A Zn atom (with a share of the trapped electrons; neighbours O at 1.94, 2.04 and 2.42 Å; nearest metal Ga at 2.49 Å; 1.68 Å from the defect) at an O vacancy (charge 0; the missing O was bonded to 1 Ga and 2 Zn; nearest metals Zn at 1.7 Å, Ga at 1.9 Å, Zn at 2.5 Å, Zn at 3.3 Å and Ga at 3.8 Å) in InGaZnO4 in a low-density amorphous state at 5.53 g/cm³ was studied in LAK ΔSCF on r2SCAN geometries (remark: not checked against measurements; a learned potential made the glass; it may ionize in a larger cell), where its EB(Zn 2p) − ⟨EB(Zn 2p, defect-free film)⟩ equals -0.39 eV.
Within PBE0-D3(BJ) on r2SCAN+rVV10 geometries, the reaction Si-O + H2O → Si-OH + H-O of one molecule with one Si-O bond in ZrSiO4 (amorphous) (for one 1.67 Å Si–O bond chosen for a low-energy transition state, attacked Si bonded to 4 O, leaving O bonded to 1 Si and 2 Zr at 98° and 105° to that bond) (remark: the same calculation in r2SCAN+rVV10 missed its lab check on reaction energies; a learned potential made the glass; the search is unsure in glasses with a metal) is found to have an energy change on reaction, starting from the free gas and the gas-free glass (negative when favoured) of -0.56 eV.
Within DFT-PBEsol, w-Al0.75Sc0.25N:Y with Y at 16.7% of cation sites (single-domain (0001) epitaxial film, +1% biaxial strain, alloy modeled by one Al28Sc12Y8N48 SQS) (remark: not checked against measurements) is found to have an elastic stiffness constant C11 of 248 GPa, an elastic stiffness constant C12 of 139 GPa, an elastic stiffness constant C13 of 125 GPa, an elastic stiffness constant C33 of 158 GPa and an elastic stiffness constant C44 of 94 GPa.
Within DFT-r2SCAN, the anti-phase boundary on the (110) plane in AlSb in F-43m (one fault every 32 Å, translated parallel to the plane from the ideal position, stretched 3% perpendicular to it at constant stress, mechanical work included) (remark: not checked against measurements) is found to have a theoretical band-gap shrinkage of 0.290 eV, a valence-band offset relative to the perfect crystal (positive when the edge is higher) of 0.139 eV and a CBM shift relative to the perfect crystal of -0.151 eV.